Within r2SCAN with spin–orbit coupling, AgAlBr2Cl2 in P1 is found to have a SOC-induced valence-band spin splitting of 5 meV, a valence-band spin-splitting strength αv of 0.08 eV Å, a spin-orbit-induced spin splitting in the conduction band of 0.00 meV and a linear spin-splitting coefficient of the conduction band of 0.07 eV Å.

ferroelectric sodium nitrite was studied in r2SCAN with spin–orbit coupling, where its SOC-induced valence-band spin splitting equals 0.00 meV and its spin-orbit-induced spin splitting in the conduction band equals 1 meV.

monoclinic silicon(IV) sulfide in C2, #5 was studied in r2SCAN with spin–orbit coupling, where its SOC-induced valence-band spin splitting equals 0.00 meV and its spin-orbit-induced spin splitting in the conduction band equals 7 meV.

Within r2SCAN with spin–orbit coupling, alpha-quartz BeF2 in P3121 is found to have a SOC-induced valence-band spin splitting of 0.00 meV and a spin-orbit-induced spin splitting in the conduction band of 0.00 meV.

Within r2SCAN with spin–orbit coupling, orthorhombic K2SiAs2 in Ibam, #72 is found to have a SOC-induced valence-band spin splitting of 0.00 meV, a valence-band spin-splitting strength αv of 0.00 eV Å, a spin-orbit-induced spin splitting in the conduction band of 0.00 meV and a linear spin-splitting coefficient of the conduction band of 0.00 eV Å.

orthorhombic C4H11Br2N in Pnma, #62 was studied in r2SCAN with spin–orbit coupling, where its SOC-induced valence-band spin splitting equals 0.00 meV, its valence-band spin-splitting strength αv equals 0.00 eV Å, its spin-orbit-induced spin splitting in the conduction band equals 0.00 meV and its linear spin-splitting coefficient of the conduction band equals 0.00 eV Å.

Within r2SCAN with spin–orbit coupling, tetragonal LiZnPSe4 in I-4, #82 is found to have a SOC-induced valence-band spin splitting of 3 meV, a valence-band spin-splitting strength αv of 0.11 eV Å, a spin-orbit-induced spin splitting in the conduction band of 0.00 meV and a linear spin-splitting coefficient of the conduction band of 0.05 eV Å.

Within r2SCAN with spin–orbit coupling, trigonal AgZnScCl6 in P-31c, #163 is found to have a SOC-induced valence-band spin splitting of 0.00 meV, a valence-band spin-splitting strength αv of 0.00 eV Å, a spin-orbit-induced spin splitting in the conduction band of 0.00 meV and a linear spin-splitting coefficient of the conduction band of 0.00 eV Å.

Within r2SCAN with spin–orbit coupling, monoclinic Sr2Se3 in C2/c, #15 is found to have a SOC-induced valence-band spin splitting of 0.00 meV, a valence-band spin-splitting strength αv of 0.00 eV Å, a spin-orbit-induced spin splitting in the conduction band of 0.00 meV and a linear spin-splitting coefficient of the conduction band of 0.00 eV Å.

Within r2SCAN with spin–orbit coupling, monoclinic Ba3B2S6 in C2/m, #12 is found to have a SOC-induced valence-band spin splitting of 0.00 meV, a valence-band spin-splitting strength αv of 0.00 eV Å, a spin-orbit-induced spin splitting in the conduction band of 0.00 meV and a linear spin-splitting coefficient of the conduction band of 0.00 eV Å.

Within r2SCAN with spin–orbit coupling, orthorhombic Ag2TiSnS4 in Pmn21, #31 is found to have a SOC-induced valence-band spin splitting of 0.00 meV, a spin-orbit-induced spin splitting in the conduction band of 10 meV and a linear spin-splitting coefficient of the conduction band of 0.26 eV Å.

Zr2ON2 in P1 was studied in r2SCAN with spin–orbit coupling, where its SOC-induced valence-band spin splitting equals 16 meV and its spin-orbit-induced spin splitting in the conduction band equals 0.00 meV.

orthorhombic niobium oxide trifluoride in Immm, #71 was studied in r2SCAN with spin–orbit coupling, where its SOC-induced valence-band spin splitting equals 0.00 meV, its valence-band spin-splitting strength αv equals 0.00 eV Å, its spin-orbit-induced spin splitting in the conduction band equals 0.00 meV and its linear spin-splitting coefficient of the conduction band equals 0.00 eV Å.

Within r2SCAN with spin–orbit coupling, triclinic C10H13NOS in P-1, #2 is found to have a SOC-induced valence-band spin splitting of 0.00 meV, a valence-band spin-splitting strength αv of 0.00 eV Å, a spin-orbit-induced spin splitting in the conduction band of 0.00 meV and a linear spin-splitting coefficient of the conduction band of 0.00 eV Å.

Within r2SCAN with spin–orbit coupling, Cu3TaSe3S in R3m is found to have a SOC-induced valence-band spin splitting of 0.00 meV, a valence-band spin-splitting strength αv of 0.09 eV Å, a spin-orbit-induced spin splitting in the conduction band of 20 meV and a linear spin-splitting coefficient of the conduction band of 0.30 eV Å.

Within r2SCAN with spin–orbit coupling, RaMnH9 in P63/mmc is found to have a SOC-induced valence-band spin splitting of 0.00 meV, a valence-band spin-splitting strength αv of 0.00 eV Å, a spin-orbit-induced spin splitting in the conduction band of 0.00 meV and a linear spin-splitting coefficient of the conduction band of 0.00 eV Å.